PuRb2Cl6 [Cmc21, #36] by r2SCAN+U => minimum plutonium–chlorine bond distance d_min 2.60 angstrom, minimum rubidium–chlorine bond distance d_min 3.53 angstrom
Ga13Pt2 [P-1, #2] by r2SCAN => minimum platinum–gallium bond distance d_min 2.43 angstrom, minimum Ga–Ga interatomic distance 2.55 angstrom